crystal	case	theory	remark	result
pristine W(110)	reaction [C6H5N]H* + Mo(NMe2)4 → [C6H5N]Mo(NMe2)3* + HNMe2 (Mo(NMe2)4 = tetrakis(dimethylamido)molybdenum) at a full inhibitor layer of aniline (bound by aniline → C6H6N* + ½ H2; 2.7 per nm²), 1.48 nm² supercell	optB88-vdW//r2SCAN+rVV10	not checked against measurements	E_TS relative to the separated reactants 0.45 eV; surface reaction barrier starting from the adsorbed state 1.44 eV; final-state energy with products adsorbed, relative to reactants at infinite separation -1.08 eV; reaction energy to the fully separated products, referenced to the separated reactants -0.55 eV
bare TiN(100)	bis(ethylcyclopentadienyl)ruthenium adsorbed on a full inhibitor layer of iodoethane (bound by EtI → C2H5* + I*; 1.7 per nm²), less one molecule per cell,, 1.78 nm² cell	transition-state theory on r2SCAN+rVV10	not checked against measurements; with estimated vibrations	k_B T² d ln k_des/dT for molecular desorption at 250 °C 1.43 eV; log10(A_des / s⁻¹) for molecular desorption at 250 °C 18.2; log10 of the molecular desorption rate constant in s⁻¹ at 150 °C 1.2; log10 of the molecular desorption rate constant in s⁻¹ at 250 °C 4.5; log10 of the molecular desorption rate constant in s⁻¹ at 350 °C 6.7
amorphous Si3N4 with 4.3 NH2 and 4.3 NH per 100 Å² of surface	reaction N-[C6H12BO2]* + Ru(EtCp)2 → N-Ru(EtCp)* + [C6H12BO2]EtCp (Ru(EtCp)2 = bis(ethylcyclopentadienyl)ruthenium) at a full inhibitor layer of pinacolborane (bound by HBpin + H* → BC6H12O2* + H2; 1.7 per nm²), less one molecule per cell,, 1.16 nm² slab cell, gas phase at 10 Pa	transition-state theory on optB88-vdW//r2SCAN+rVV10	not checked against measurements; from a constrained structure, not a true saddle; its edge-sharing tetrahedra may be unusually reactive; one patch of a glass that a learned potential made; the final products' energy is unknown; the slab has a lower form; with estimated vibrations	log10(r_net / s⁻¹) per site at 150 °C, competing reactions neglected -58.5; log10(r_net / s⁻¹) per site at 250 °C, competing reactions neglected -45.8; log10(r_net / s⁻¹) per site at 350 °C, competing reactions neglected -38.6
H/Si(110) (1 H on each first-layer Si)	reaction Si-H* + Hf(NEtMe)4 → Si-Hf(NEtMe)3* + HNEtMe (Hf(NEtMe)4 = tetrakis(ethylmethylamido)hafnium), 1.25 nm² supercell	HSE06-D3(BJ)//r2SCAN+rVV10	not checked against measurements; crowded by its periodic images	reaction energy to the fully separated products, referenced to the separated reactants -0.38 eV
pristine Cu(111)	MoO2Cl2 adsorbed on a full inhibitor layer of acetic acid (bound by AcOH → C2H3O2* + ½ H2; 6.7 per nm²), less one molecule per cell,, 1.48 nm² slab cell, gas phase at 10 Pa	transition-state theory on optB88-vdW//r2SCAN+rVV10	not checked against measurements; a small barrier may precede the bound state; the inhibitors move aside, over an unknown barrier; with estimated vibrations	log10 θ_eq of the intact molecule at 400 °C, neglecting reactions -5.0
amorphous SiO2 with 4.1 OH per nm²	reaction O-H* + Ru(acac)3 → O-Ru(acac)2* + Hacac (Ru(acac)3 = tris(acetylacetonato)ruthenium) at a full inhibitor layer of acetic acid (bound by AcOH + OH* → C2H3O2* + H2O; 3.4 per nm²), less one molecule per cell,, 1.45 nm² cell, gas at 10 Pa	transition-state theory on rev-vdW-DF2//r2SCAN+rVV10	not checked against measurements; crowded by its periodic images; from a constrained structure, not a true saddle; one patch of a glass that a learned potential made; the slab has a lower form; the top may be a constrained point on the way into the layer; with estimated vibrations	log10(r_net / s⁻¹) per site at 150 °C, competing reactions neglected -14.3; log10(r_net / s⁻¹) per site at 250 °C, competing reactions neglected -12.5; log10(r_net / s⁻¹) per site at 350 °C, competing reactions neglected -11.3
bare Ru(0001)	reaction HfCl4 → HfCl3* + Cl* at a full inhibitor layer of 1,3-diisopropylimidazol-2-ylidene (bound by IiPr → C9H15N2* + ½ H2; 1.9 per nm²), less one molecule per cell,, 1.57 nm² cell, gas at 10 Pa	transition-state theory on optB88-vdW//r2SCAN+rVV10	not checked against measurements; the product can fall back, so it assumes a further step that takes 1 s; with estimated vibrations	log10(r_net / s⁻¹) per site at 150 °C, competing reactions neglected -0.5; log10(r_net / s⁻¹) per site at 250 °C, competing reactions neglected -0.3; log10(r_net / s⁻¹) per site at 350 °C, competing reactions neglected -0.2
a-HfO2 (6.7 OH/nm²)	reaction [C6H6N]* + GaMe3 → Me* + [C6H6N]GaMe2 (GaMe3 = trimethylgallium) at a full inhibitor layer of aniline (bound by aniline + OH* → C6H6N* + H2O; 4.2 per nm²), less one molecule per cell,, 1.19 nm² slab cell, gas phase at 10 Pa	transition-state theory on r2SCAN+rVV10	not checked against measurements; from a constrained structure, not a true saddle; one patch of a glass that a learned potential made; the products lie above the transition state; with estimated vibrations	log10(r_net / s⁻¹) per site at 150 °C, competing reactions neglected -9.8; log10(r_net / s⁻¹) per site at 250 °C, competing reactions neglected -8.6; log10(r_net / s⁻¹) per site at 350 °C, competing reactions neglected -7.7
hydroxylated hexagonal La2O3(0001) slab with a surface OH concentration of 10.0 nm⁻²	bis(ethylcyclopentadienyl)ruthenium adsorbed, 1.20 nm² slab cell, gas phase at 10 Pa	transition-state theory on r2SCAN+rVV10	not checked against measurements; the slab has a lower form; the surface has many forms, and lower ones may exist	log10 θ_eq of the intact molecule at 250 °C, neglecting reactions -5.0
bare TiSi2(001) in the C54 phase	reaction Hf(NMe2)4 → C8H23HfN4* + H* (by C-H scission; Hf(NMe2)4 = tetrakis(dimethylamido)hafnium) at a full inhibitor layer of butanal (bound by butanal → C4H7O* + H*; 3.8 per nm²), 1.57 nm² slab cell, gas phase at 10 Pa	transition-state theory on rev-vdW-DF2//r2SCAN+rVV10	not checked against measurements; an unconfirmed saddle; the inhibitors move aside, over an unknown barrier; the slab has a lower form; with estimated vibrations	k_B T² d ln k/dT for the reaction from the adsorbed state at 250 °C 0.87 eV; log10 of the rate constant from the adsorbed state in s⁻¹ at 250 °C -0.4; lg of the reactive collision probability at the surface at 250 °C -12.6
amorphous MoO3, OH coverage 4.1 nm⁻² (native MoOx model)	H2 adsorbed on a full inhibitor layer of butanethiol (bound by BuSH + OH* → C4H9S* + H2O; 4.1 per nm²), 1.46 nm² slab cell, gas phase at 10 Pa	transition-state theory on optB88-vdW//r2SCAN+rVV10	r2SCAN+rVV10 missed its lab check on layers' densities and losses; one patch of a glass that a learned potential made	log10 θ_eq of the intact molecule at 250 °C, neglecting reactions -7.5
a-Al2O3 (7.2 OH/nm²)	reaction [C8H17O3P]H* + MoO2Cl2 → [C8H17O3P]MoO2Cl* + HCl at a full inhibitor layer of octylphosphonic acid (bound by OctPO3H2 → OctPO3H2*; 4.5 per nm²), 1.11 nm² supercell	ωB97M-V//r2SCAN+rVV10	not checked against measurements; a chelated product may be lower; one patch of a glass that a learned potential made; the reference layer relaxed to a lower form; the slab has a lower form	reaction energy to the fully separated products, referenced to the separated reactants 0.92 eV
pristine Mo(110)	MoO2Cl2 adsorbed on a full inhibitor layer of benzenethiol (bound by PhSH → C6H5S* + ½ H2; 2.0 per nm²), 1.54 nm² supercell	r2SCAN+rVV10	not checked against measurements; the inhibitors move aside, over an unknown barrier	molecular E_ads, negative for exothermic adsorption -2.33 eV
pristine NiAl(110)	reaction MoCl5 → MoCl4* + Cl* at a full inhibitor layer of butanethiol (bound by BuSH → C4H9S* + ½ H2; 6.5 per nm²), 0.92 nm² slab cell, gas phase at 10 Pa	transition-state theory on r2SCAN+rVV10	not checked against measurements; a higher saddle may lie on the way; a surface atom is drawn up, over an unknown barrier; an unconfirmed saddle; the adsorbed precursor is ionized, so this holds only at about one per cell; the inhibitors move aside, over an unknown barrier; with estimated vibrations	lg(A/s⁻¹) for the forward reaction of the adsorbed reactant, T = 400 °C 12.3; log10 of the rate constant from the adsorbed state in s⁻¹ at 400 °C -2.1
bare WC(0001), ending in W	tetrakis(dimethylamido)hafnium adsorbed on a full inhibitor layer of aniline (bound by aniline → C6H6N* + ½ H2; 3.4 per nm²), 0.88 nm² cell	r2SCAN+rVV10	not checked against measurements; crowded by its periodic images; the layer has a lower form	molecular E_ads, negative for exothermic adsorption -1.03 eV
hydroxyl-covered wurtzite ZnO(0001) (bridging OH coverage 5.6 nm⁻²)	reaction O-H* + Hf(NMe2)4 → O-Hf(NMe2)3* + HNMe2 (Hf(NMe2)4 = tetrakis(dimethylamido)hafnium) at a full inhibitor layer of aniline (bound by aniline + OH* → C6H6N* + H2O; 4.9 per nm²), less one molecule per cell,, 1.44 nm² slab cell, gas phase at 10 Pa	transition-state theory on r2SCAN+rVV10	not checked against measurements; from a constrained structure, not a true saddle; its electronic state is in doubt; the final products' energy is unknown; the polar slab has an unscreened field; with estimated vibrations	log10(r_net / s⁻¹) per site at 150 °C, competing reactions neglected -44.5; log10(r_net / s⁻¹) per site at 250 °C, competing reactions neglected -37.4; log10(r_net / s⁻¹) per site at 350 °C, competing reactions neglected -32.6
amorphous WO3 slab with a surface OH density of 4.1 per nm², modeling the native oxide on tungsten	reaction O-H* + HfCl4 → O-HfCl3* + HCl at a full inhibitor layer of butylphosphonic acid (bound by BuPO3H2 + OH* → PC4H10O3* + H2O; 1.4 per nm²), 1.46 nm² supercell	optB88-vdW//r2SCAN+rVV10	not checked against measurements; one patch of a glass that a learned potential made	E_TS relative to the separated reactants -0.46 eV; surface reaction barrier starting from the adsorbed state 0.76 eV; ΔE‡ shift of the TS level by the inhibitor (inhibited − uninhibited, best site on each) 0.32 eV; final-state energy with products adsorbed, relative to reactants at infinite separation -1.19 eV; reaction energy to the fully separated products, referenced to the separated reactants -0.79 eV
H-passivated 4H-SiC(0001) with one H atom per top-layer Si	reaction Si-H* + Hf(OtBu)4 → Si-OtBu* + HfH(OtBu)3 (Hf(OtBu)4 = tetrakis(tert-butoxo)hafnium), 1.56 nm² slab cell, gas phase at 10 Pa	transition-state theory on optB88-vdW//r2SCAN+rVV10	r2SCAN+rVV10 missed its lab check on sticking probabilities; a lower path may exist; on the hexagonally stacked one of this polytype's two terraces; with estimated vibrations	log10 of the rate constant from the adsorbed state in s⁻¹ at 250 °C -19.0
Si0.5Ge0.5(100) with OH on the Si end and H on the Ge end of each dimer, placed on alternate sides of the row	reaction O-H* + MoCl5 → O-MoCl4* + HCl, 1.22 nm² supercell	HSE06-D3(BJ)//r2SCAN+rVV10	r2SCAN+rVV10 missed its lab check on barriers; one random arrangement of the alloy	E_TS relative to the separated reactants -1.12 eV